Calculated properties

We ran GGA-PBEsol on CO₂ (carbon dioxide) (P4₂/mnm) (external pressure of 4 GPa) and found that its enthalpy relative to the P41212 structure is 1002 meV/atom.